According to B3LYP-D4/C-PCM with no outer waters, aqueous [AuCl(H2O)] (linear, singlet) has an O–H bond length of the H with the most positive partial charge of 0.974 Å, a zero-point vibrational energy (ZPVE) of 67.8 kJ/mol and a coordination number of Au of 2.